compound	space group	functional	ρλ along the c-axis [10⁻¹⁶ Ω m²]
Ti2VZn	P4/mmm	DFT-PBEsol	10.45
LaTiNi2Ge2	P-3m1	DFT (r2SCAN)	17.22